Calculations on ordered Cu₂Ge₀.₅Si₀.₅S₃ in Pc with HSE06 yield a formation energy of -0.51 eV/atom.
Calculations on Al₂₀BaHf₂ in Fd3̄m with r2SCAN yield a formation energy of -0.13 eV/atom.
Calculations on Ag₆F₁₂Pt in R3̄ with r2SCAN yield a formation energy of -1.36 eV/atom.
With r2SCAN, we obtain for AlF₁₂Rb₃Sc₂ in P3₁ a formation energy of -3.80 eV/atom.